Calculated properties

r2SCAN+rVV10 gives orthorhombic Zn4Cd3Cu2GeS10 (space group Pmm2) a density of 4.53 g/cm³, an energy above competing phases of 37 meV/atom and a cohesive energy of 3.41 eV/atom.